First-principles data

formula	functional	valence band offset (NaMgF3 relative to P) [eV]	conduction band offset (NaMgF3 relative to P) [eV]
orthorhombic perovskite NaMgF3 (010)/orthorhombic P (010) heterostructure	r2SCAN+rVV10 with HSE06 band edges	-5.08	4.13